Simulation summary

We ran r2SCAN+rVV10 on Ta,N-codoped polar orthorhombic HfO2 (Pca2₁) with Ta on 6.25% of cation sites and N on 3.12% of anion sites (σ = 0, Hf30Ta2O62N2 SQS (one configuration), lowest path found for P reversal of 32 f.u., no constraint on the path) (remark: not checked against measurements) and found that its ferroelectric switching energy barrier is 62.0 meV per formula unit. We ran r2SCAN+rVV10 on a free-standing Hf0.5Zr0.5O2 slab (parent phase: tetragonal P42/nmc, orientation: (001), cation layers: 6) (planes indexed in a 3.6 × 3.6 × 5.2 Å lattice, alternating hafnium and zirconium planes, NH replacing oxygen at 1 site(s) per 26 Å² on each face) (remark: not checked against measurements) and found that its γ_surf (mean of both faces, relative to the crystal and free NH3 and H2O at 0 K) is 2.35 J m-2, its total energy referenced to the monoclinic (P21/c) bulk crystal and isolated NH3 and H2O at T = 0 K is 720.1 meV per cation, its parent-crystal ΔE vs. bulk monoclinic (P21/c) is 94.5 meV per cation and its energy per O-to-NH exchange on the clean film by reaction with NH3 and loss of H2O (products minus reactants) is 1.029 eV. We ran CCSD(T)//ωB97X-D3(BJ) on the polar dissociation of an isolated SiHFCl molecule to SiFCl⁺ and H⁻ by electron impact (remark: not checked against measurements) and found that its thermodynamic threshold energy at 0 K is 11.26 eV. When carbon substituting for boron (CB) in BN (boron nitride) (space group F-43m) (charge 0, spin 1/2, about C3v symmetry, nucleus: B with 4 N at 1.49 to 1.58 Å, 2.82 Å from the atom with the most spin, mean of 3 alike) is calculated with r2SCAN on HSE06 geometries (remark: this charge is never the stable one; in a test radical the isotropic part was over 25% off the all-electron value), the isotropic component of the boron-11 hyperfine interaction is -6.83 MHz and the A_dip(¹¹B) (A∥ = A_iso + 2A_dip) is 1.10 MHz. When amorphous HfSi (melt-quenched, atoms at rest) is calculated with LDA + Kubo-Greenwood on PBEsol geometries (remark: the same calculation in r2SCAN missed its lab check on glasses; a learned potential made the glass), the ρ0 is 195 uOhm cm. We ran LAK on r2SCAN geometries on an In atom (neighbours O at 2.07, 2.11, 2.25, 2.26, 2.27 and 2.29 Å; nearest metal Zn at 3.09 Å; 3.21 Å from the defect) at interstitial H (charge +1; as a hydroxyl; nearest metals Zn at 2.5 Å, In at 2.6 Å, Ga at 3.0 Å, In at 3.0 Å and In at 3.2 Å) in amorphous InGaZnO4 (remark: such values missed their lab check, which had only other elements; a learned potential made the glass; includes a lasting rearrangement of the glass) and found that its ¹¹⁵In quadrupole coupling C_Q (eQV_zz/h) is -234 MHz and its electric field gradient asymmetry parameter is 0.66. We ran ωB97X-D3(BJ) on gaseous Mn(OH)2 (name: dihydroxomanganese) and found that its distance from central Mn to ligand O is 1.830 Å and its O–Mn–O valence angle is 176 degrees. When antiparallel bilayer SnS2 with AbC AcB stacking (in-plane lattice strained -4% along both axes, site letters run upward, cations lowercase and anions uppercase) is calculated with rev-vdW-DF2 (remark: not checked against measurements), the electrostatic potential jump from the vacuum below to the vacuum above is 5.3 mV, the interlayer C-mode frequency (rigid-layer approximation) is 18.3 1/cm, the rigid-layer compressional mode frequency is 32.3 1/cm and the average electrostatic potential at the top-layer atoms relative to the bottom-layer atoms is 7.0 mV. When splitting of chemisorbed Cu(C2H5) into adsorbed Cu(C2H4) and a hydrogen adatom on Al-terminated θ-CuAl2(001) is calculated with optB88-vdW//rev-vdW-DF2 (remark: the same calculation in rev-vdW-DF2 missed its lab check; the barrier may be too low, as DFT didn't follow the whole path), the reaction barrier measured from the adsorbed reactant is 0.90 eV. We ran r2SCAN on Co at the (11-23)[1-100] symmetric tilt grain boundary in hcp Ru (one solute atom per 0.83 nm²) (remark: only its sign was checked against measurements; the host has moments that may be an artifact) and found that its Rice-Wang strengthening energy per solute atom (positive = strengthening, negative = embrittling), solute left at its as-cleaved site is -0.40 eV and its change in ideal work of separation per area, solute remaining where cleavage leaves it is -0.08 J m-2. When adsorbed NH2 on Rh(111) (cyclopentadienyl precoverage 1.9 nm⁻²) (surface cell area 1.57 nm²) is calculated with r2SCAN+rVV10//rev-vdW-DF2 (remark: the same calculation in rev-vdW-DF2 missed its lab check on clean surfaces; the slab's lower magnetic state isn't used; the clean surface's cell may differ in width), the adsorption energy relative to that on the clean surface (positive = destabilized) is 0.17 eV. We ran HSE06 on a copper interstitial defect (Cu_i) in alpha-quartz silicon dioxide (space group P3221) (spin state with total moment 1 μB for defect charge 0 and 0 μB for defect charge -1, metastable form of the defect at charge 0) (remark: one charge is never the lowest (negative U); such values missed their lab check) and found that its PL band width W(0 K) for electron capture by the 0 state is 0.57 eV and its full width at half maximum of the emission band at 0 K for hole capture at charge -1 is 0.55 eV. We ran HSE06+D3(BJ) on an O vacancy with added 2 H near the interface of amorphous HfO2 on monolayer WSe2 (a-HfO2 side of interface 1, d = 2.0 Å) (remark: one site in one model; not checked against measurements) and found that its total energy gain from adding 2 free H atoms, charge state +1 throughout is 4.76 eV and its total energy gain from adding 2 free H atoms, charge state 0 throughout is 6.53 eV. We ran a collision-limit estimate on ωB97M(2)//PBE0-D3(BJ) on the gas-phase reaction BMe2(OSiH3) → BMe2 + OSiH3 (remark: not checked against measurements) and found that its log10 of an upper bound on the high-pressure rate constant in s⁻¹ at 200 °C is -50.5, its log10 of an upper bound on the high-pressure rate constant in s⁻¹ at 300 °C is -38.4 and its log10 of an upper bound on the high-pressure rate constant in s⁻¹ at 400 °C is -29.8. We ran ωB97X-D3(BJ) on gaseous AlBr3(thf)⁺ (doublet, cation of: tribromo(tetrahydrofuran)aluminium) and found that its maximum Hirshfeld spin population ρs(Br) is 0.49 and its Hirshfeld spin population on the tetrahydrofuran ligand is 0.00. When *COOH → *COH + *O over Mo(110) is calculated with harmonic transition-state theory on rev-vdW-DF2 (remark: this method missed its lab check on barriers), the log10(kf/s⁻¹) at 200 °C is 10.2, the log10(kf/s⁻¹) at 300 °C is 10.8, the log10(kf/s⁻¹) at 400 °C is 11.1 and the log10 of the backward rate constant in site⁻¹ s⁻¹ at 300 °C and unit coverages is -2.7. We ran B2GP-PLYP-D3(BJ)//ωB97X-D3(BJ) on gaseous Co(CO)(NO)(OH2) (name: aqua(carbonyl)(nitrosyl)cobalt) (remark: not checked against measurements; an electronic state is unsure; not a one-electron transition, so may not be a spectrum's first strong band) and found that its vertical detachment energy of the anion (weakly bound fragments) is 2.05 eV. We ran ωB97X-D3(BJ) on the gas-phase abstraction pathway from HfI4 + H to HfI3 + HI and found that its transition-state entropy at 298 K and 1 bar (relative to the separated reactants, doublet path) is -63.1 J/(mol K) and its zero-point contribution to the transition-state enthalpy (relative to the separated reactants, doublet path) is 12.0 kJ/mol. When (Na, In)-codoped w-ZnO with Na on 4.17% and In on 4.17% of cation sites (no applied stress, one SQS realization with cell contents Zn44Na2In2O48) is calculated with LDA (remark: not checked against measurements), the electromechanical coupling coefficient k_t² is 9.0 %. When the gas-phase dissociation V(iPr)Cl3 → V(iPr)Cl2 + Cl is calculated with r2SCAN-D4//ωB97X-D3(BJ) (remark: not checked against measurements), the dissociation energy at 0 K is 3.74 eV. We ran ωB97X-D3(BJ) on gaseous WF5(NHMe) (name: pentafluoro(methylamido)tungsten) and found that its ∠(F–W–N)_max is 176 degrees. When the complex formed by silicon substituting for gallium and the phosphorus vacancy (SiGa–VP) in GaP (gallium(III) phosphide) (lowest-energy structure taken separately for each charge) is calculated with HSE06 (remark: the pair may not be bound; not checked against measurements), the defect relaxation volume in charge state +2 at EF = E_VBM is 2.2 Å^3, the Ω_rel for q = +2 with EF at the conduction-band minimum is -4.2 Å^3, the strain derivative of the defect formation energy, dE_f/dε, for biaxial tension in the (001) plane, q = +2, EF at the VBM is -14 meV/%, the strain derivative of the defect formation energy for uniaxial stress along [110] (tensile strain positive), charge state +2, EF at the VBM, minimum over defect orientations is -10 meV/% and the maximum strain derivative of the defect formation energy over orientations, uniaxial tension along [110], charge state +2, Fermi level at the VBM is -3 meV/%. We ran optB88-vdW//rev-vdW-DF2 on the elementary step CCHCHCC* → CHCHCC* + C* on RhAl(110) with mixed Al/Rh termination (remark: not checked against measurements) and found that its ΔE_rxn (species adsorbed separately) is 1.32 eV. When MoCl5 adsorbed on a full inhibitor layer of butyltrihydroxysilane (bound by Si(nBu)(OH)3 → SiC4H11O3* + ½ H2; 5.6 per nm²) on clean (100) surface of TiN (1.78 nm² supercell) is calculated with r2SCAN+rVV10 (remark: not checked against measurements; the adsorbed precursor is ionized, so this holds only at about one per cell), the molecular ΔE_ads (negative for binding) is -0.95 eV.